First-principles data

## SnSi$_5$C$_6$ (space group Pm, #6), (001) in-plane biaxial strain of -1.5%
PBE0@PBE results
calculated energy band gap: 2.30 eV

## SiSn (space group P2/c)
optB88-vdW results
calculated energy band gap: 0.00 eV